According to GGA-PBEsol, Mg₃Zn₃S₄Te₂ [P3m1] has a calculated energy of the lowest unoccupied state relative to the highest occupied state of 0.072 eV. According to MS1, a neutral vacant In site (Va_In) (site 2 of 5) in In₅GaP₅Sb [Pmm2] (supercell of 24 atoms) has a calculated energy of the lowest unoccupied state relative to the highest occupied state of 0.000 eV. At the AM05 level, a neutral vacant O site (Va_O) in SrRuCoO₆ [P312] (supercell of 27 atoms) (remark: doubtful: the moment doesn't fit the electron count, so bands are partly filled on this k-mesh) shows a calculated energy of the lowest unoccupied state relative to the highest occupied state of 0.000 eV. According to HSE, ordered In₀.₅Ga₀.₅Sb [Pm] has a calculated energy of the lowest unoccupied state relative to the highest occupied state of 0.168 eV. According to DD-r2SCANH, V substituting for Sn in CdSnO3 [Pnma] (1 in 8) has a calculated energy of the lowest unoccupied state relative to the highest occupied state of 3.160 eV, a total magnetization of the cell of 1 μB and a max. atomic spin moment m_s of 0.886 μB. At the GGA-PBEsol level, a Te dopant on an I site (Te_I) in a sheet of AcFI₂ (substitution level 1/18) (remark: doubtful: the cell's symmetry or starting geometry may have kept it from a lower structure) shows a calculated energy of the lowest unoccupied state relative to the highest occupied state of 0.000 eV. According to vdW-DF-C09, ScRh₃C [Pm3̄m] has a calculated energy of the lowest unoccupied state relative to the highest occupied state of 0.000 eV. At the GGA-PBEsol level, a neutral O interstitial in PbFe2HfO6 [Amm2] (30-atom cell) (remark: not the ground state) shows a calculated energy of the lowest unoccupied state relative to the highest occupied state of 0.054 eV and a calculated largest energy gap near the Fermi level of 0.208 eV. At the r2SCAN+D3(BJ) level, ordered Cd₀.₂₅Hg₀.₇₅Se₀.₅Te₀.₅ [R3m] shows a calculated energy of the lowest unoccupied state relative to the highest occupied state of 0.000 eV. According to HSE, a Bi dopant on a Hf site (Bi_Hf) (site 2 of 2) in HfSnO₄ [Pmmm] (substitution level 1/4) has a calculated energy of the lowest unoccupied state relative to the highest occupied state of 0.000 eV. According to HSE, a neutral H vacancy (site 1 of 2) in AgH2SO5 [P-1] (36-atom cell) has a calculated energy of the lowest unoccupied state relative to the highest occupied state of 1.762 eV, a total magnetization of the cell of 1 μB and a max. atomic spin moment m_s of 0.580 μB. According to DD-r2SCANH, a Hg dopant on a Tl site (Hg_Tl) in Na₂TlInS₄ [P2/m] (substitution level 1/4) has a calculated energy of the lowest unoccupied state relative to the highest occupied state of 0.744 eV, a total magnetization of the cell of 1 μB and a max. atomic spin moment m_s of 0.184 μB.